First-principles data

Task: estimate the DFT (LDA) result for Cu2SnTe3 (copper tin telluride) (Imm2, orthorhombic).
Answer: lowest zone-center optical phonon frequency (negative if imaginary) 45.11 cm⁻¹

Q: What does optB88-vdW give for intermetallic HfAg5 (P4/mmm, tetragonal) ((001) biaxial strain, ε = -1%)?
A: The atomic volume is 18.6 Å³/atom.